PBE gives BrCuHgS [#51] (biaxially strained by +1% in the (100) plane) a calculated E_g of 0.5 eV.

GW (G₀W₀@PBE) gives SnPtS4 [P2/m] a calculated direct gap E_g,dir of 1.848 eV.

HSE06 predicts that FeHfO3 [#148] has a magnetic moment of 0.8 μB/atom.

PBE gives GeHf2O8Zr [#160] an orientationally averaged effective hole mass (harmonic average) of 1.007 mₑ.

MACE-MPA-0 (machine-learned potential) predicts that CdSnN2 [R3m] (remark: without LO-TO splitting) has a top zone-centre optical mode of 600 1/cm.

vdW-DF-cx predicts that Al2NiRu [#65] (P4/mmm configuration, 67% heteroatomic pairs) has a calculated E_g of 0.0 eV.

MACE-MPA-0 (machine-learned potential) gives MoO9W2 [#164] (remark: without LO-TO splitting) a top zone-centre optical mode of 998 1/cm.

PBE+U predicts that EuNb4O16Ta2 [#38] has a cell parameter a of 3.907 Å, a length of lattice vector b of 10.54 Å and a lattice constant c of 14.96 Å.

LDA predicts that a two-dimensional (2D) nanosheet of S2V (uniaxial ΔL/L_0 = +3% along the in-plane direction orthogonal to a shortest lattice vector) has an avg. NN distance r_NN of 2.311 Å, a geometric thickness (center to center of the outermost atoms) of 2.902 Å, a shortest S–neighbor distance in the first coordination shell of 2.311 Å, a distance from S to its farthest first-shell neighbor of 2.331 Å and an in-plane transverse strain of -0.362 %.

PET-MAD-S 1.6 (machine-learned potential) gives MgO2Zn [#31] a V/N of 12 Å3/atom.

r2SCAN+D3(BJ) gives CsF2K [#123] (remark: doubtful) an orientationally averaged effective hole mass (harmonic average) of 1.548 mₑ.

GLLB-SC predicts that GeLi2O6Te [#146] (biaxially strained by -0.5% in the (11-20) plane) (remark: doubtful) has an orientationally averaged effective hole mass (harmonic average) of 2.354 mₑ.

PET-OMat-S (machine-learned potential) predicts that Hg3Mg3SSe5 [#8] has a V/N of 28 Å3/atom.

r2SCAN gives fresnoite (Ba2O8Si2Ti) (biaxially strained by +1.5% in the (001) plane) an energy difference ΔE with respect to the unstrained lattice of 4.376 meV per atom and a mean in-plane stress σ_∥ (positive = tensile) of 3.453 GPa.

PBEsol gives gamma-BrCu a CBM effective mass of 0.12 mₑ. Experiment gives BrCu (F-43m) an electron mass of 0.25 m_e (cubic (Td), single crystal).

HSE06 predicts that LaAlSc2O6 [P-3m1] has a calculated direct gap E_g,dir of 4.689 eV.